{"formula": "stannite Cu2ZnSiTe4", "sg": "I-42m", "xc": "r2SCAN+rVV10", "bulk modulus B [GPa]": 60}